First-principles data

Task: estimate the r²SCAN+rVV10 result for Pm-3m YMg (110) grown on Cm InGa3N4 (010) [wurtzite (11-20)] (remark: this method failed a lab check: work of separation).
Answer: separation work 2.52 J/m^2

Q: What does r²SCAN+rVV10 give for P6/mmm TaB2 (10-11) grown on C2/m CuAl (11-2)?
A: The separation work is 2.66 J/m^2, the shortest nearest-neighbour distance across the interface is 2.05 Å and the CPD is 0.110 eV.

Task: estimate the r²SCAN+rVV10 with HSE06 band edges result for a P63mc CdSe (10-10)/P42/mnm SnO2 (110) heterostructure.
Answer: hole barrier from CdSe into SnO2 2.02 eV and electron barrier from SnO2 into CdSe 0.621 eV

Q: What does r²SCAN, without spin-orbit coupling, at 300 K give for Ruddlesden-Popper Ba2SnO4?
A: The electron effective mass for density of states calculations is 0.40 mₑ and the DOS effective mass m_d* for holes is 5.87 mₑ.